DFT results

| Crystal | Case | Theory | Remark | ω$_{harm}$ (lowest mode of the band) [1/cm] | Maximum harmonic wavenumber among the band's modes [1/cm] | ν̃_harm (E ⊥ surface) [1/cm] | Harmonic wavenumber ν̃ probed by an in-plane electric field [1/cm] |
|---|---|---|---|---|---|---|---|
| Q³ α-cristobalite SiO$_{2}$(101) surface (4.9 SiOH nm⁻²) | band of the bend of OH bonded to Si (mixed with the Si-O stretch of OH bonded to Si; motion of the slab's own bonds; 5 modes per cell) at the reacting site after the step Hf-O-H* + ZrCl4 → Hf-O-ZrCl3* + HCl (earlier: HfCl4 binds at O-H and loses Cl as HCl, then H2O replaces the grafted group's Cl with OH, releasing HCl (three times)), in-plane cell area of 1.6 nm² | r²SCAN+rVV10 | such values missed their lab check in r2SCAN+rVV10; the product may have lower forms | 863 | 932 | 911 | 904 |